Calculated properties

Ti4CuAuN2 [P-6m2]; DFT (r2SCAN); ε2^inter(0.5 eV): 65; ε2^inter(0.75 eV): 60; ε2^inter(1 eV): 49; ε2^inter(1.25 eV): 33; ε2^inter(1.5 eV): 25; ε2^inter(2 eV): 18